DFT results

Compound & Symmetry & System & Functional & Remark & Result & expt. \\
\hline
AlInCu₂S₃Se & P1, #1 & - & PBE0 & - & theoretical band-gap energy 2.68 eV & - \\
LiScC2O6 & R-3 & B substituting for C, 1 in 8 & MACE-MPA-0 (machine-learned potential) & - & substitution energy E_sub -1.82 eV & - \\
Rb₂SeCl₆ & Fm3̄m, #225 & neutral Rbᵢ, 36-atom supercell & r2SCAN+rVV10 & - & theoretical largest energy gap near the Fermi level 1.064 eV; theoretical E_LUMO − E_HOMO 0.482 eV & - \\
rutile tin dioxide & P4₂/mnm, #136 & - & v2-sregTM & - & theoretical band-gap energy 1.53 eV & band gap = 3.5 eV (approximate) \\
barium zinc aluminum silicide (BaZnAlSi₂) & I4̄m2, #119 & (100) surface plane, thickness t = 4.4 Å & HSEsol & doubtful: it includes the strain energy of another functional's geometry & surface energy γ 0.87 J/m2 & - \\
GdSI & - & P_{S} in a sheet, 1 out of 12 & hybrid DFT (HSE06) & doubtful & E_vac − E_CBM 6.07 eV & - \\
Ta3NbW8 & P3m1 & - & r2SCAN+rVV10 & - & near-Fermi-level density of states (DOS, window half-width ≈ 0.4 eV) 0.480 states/eV per atom & - \\
B₄PAsSb₂ & I4̄2m, #121 & - & mBJ & - & theoretical largest energy gap near the Fermi level 1.223 eV; theoretical E_LUMO − E_HOMO 1.223 eV & - \\
Y-Pt-Ga compound Y₂PtGa₂ & C2/m, #12 & (010) surface plane, thickness t = 4.3 Å & DFT (r2SCAN) & - & avg. NN distance r_NN 2.647 Å; slab thickness between the outermost nuclei 3.015 Å; minimum nearest-neighbour distance 2.477 Å & - \\
Mn2Ge & - & (10-10) film, about 14 Å thick, with Ni for the outermost Mn & BLYP & - & theoretical band-gap energy 0.00 eV & - \\
gallium tin bismuth arsenide (Ga₂Sn₄BiAs) & I4̄, #82 & - & hybrid DFT (HSE06) & - & theoretical band-gap energy 0.00 eV & - \\
Al₅InP₃Sb₃ & P3m1, #156 & neutral P_{Al} (site 4 of 5), 48-atom supercell & DFT-PBEsol & - & theoretical E_LUMO − E_HOMO 0.000 eV & - \\
zirconium tungsten silicide (ZrWSi) & Pnma, #62 & - & DFT (r2SCAN) & - & E_form -0.68 eV/atom & - \\
Sn₃GeS₆SeTe & Cm, #8 & - & PET-OMat-S (machine-learned potential) & - & cell volume per atom 24.9 Å³ per atom & - \\
lanthanum yttrium arsenide (LaY₃As₄) & Cmmm, #65 & neutral Laᵢ, 32-atom supercell & hybrid DFT (HSE06) & - & near-Fermi-level density of states (DOS, window half-width ≈ 0.4 eV) 0.196 states/eV per atom & - \\
La4BiAs2Te & P2/m & neutral Bi-on-Te antisite, 32-atom cell, from the pure elements & hybrid DFT (HSE06) & doubtful: it includes the strain energy of another functional's geometry & E_f 1.34 eV & - \\
Rh2Co3 & P-6m2 & Ru substituting for Rh (next to 6 Co and 6 Rh), 25% Ru & DFT-PBEsol & - & lattice parameter a 2.588 Å; c 20.31 Å; average of the 12 shortest interatomic distances from the doping site 2.551 Å; per-atom volume change ΔV/V_0 -0.710 % & - \\
HfTa6Mo2 & C2/m & (100) surface, 9.8 Å film & DFT-PBEsol & - & surface energy γ 3.27 J/m2 & - \\
Al₃InAs₂Sb₂ & P3m1, #156 & (112̄0) surface plane, thickness t = 4.2 Å & DFT (r2SCAN) & - & theoretical min. direct gap 2.007 eV & - \\
Ta5Si3 & Fmmm & Au substituting for Ta (site 1 of 3), 1 in 20 & SevenNet-l3i5 (machine-learned potential) & - & substitution energy E_sub 2.20 eV & - \\
zinc thiogallate (ZnGa₂S₄) & P4̄2m, #111 & Ag_{Zn}, 1 out of 4 & r2SCAN+D3(BJ) & - & total spin magnetic moment of the cell 1 μB; maximum local spin moment 0.144 μB & - \\
W2VSnS8 & Imm2 & - & HSE06+D3(BJ) & - & theoretical band-gap energy 0.00 eV & - \\
SnTiHfSe₂S₄ & Cm, #8 & - & GAM & doubtful: it includes the strain energy of another functional's geometry & E_form -0.66 eV/atom & - \\
Ca-Pd-In compound CaPdIn₂ & - & (001)-oriented slab, around 8 angstroms thick, outermost indium swapped out for tin & DFT-PBEsol & - & avg. NN distance r_NN 2.740 Å; thickness d from the bottommost to the topmost atom 6.642 Å; nearest-neighbor distance between a substituted site and the rest of the film 2.667 Å & - \\